Within r2SCAN, Co on the Pd site (site 1 of 3) in La4Pd3Ag (Pmm2) (1-in-12 replacement) is found to have an a-axis lattice constant of 3.990 Å, a b-axis lattice constant of 4.710 Å, a lattice constant c of 11.12 Å, a ⟨d⟩ from the doped site to its 9 NNs of 3.035 Å and a relative change in volume per atom of -1.130 %. Ga6AsP5 (R3) was studied in r2SCAN, where its a-axis lattice constant equals 6.694 Å, its lattice constant c equals 19.13 Å, its ρ_calc equals 4.350 g cm⁻³, its average nearest-neighbor distance ⟨d_NN⟩ equals 2.364 Å and its mean Ga–neighbor distance (4 nearest neighbors) equals 2.375 Å. Within PBEsol, ThPo2Br2 (C2/m) is found to have an atomic volume of 34.8 Å^3/atom. the (010) La3NPBi surface (P2_1/m) (8.6-Å-thick slab) was studied in r2SCAN+SOC (remark: doubtful: it includes the strain energy of another functional's geometry), where its specific surface energy equals 0.93 J/m2.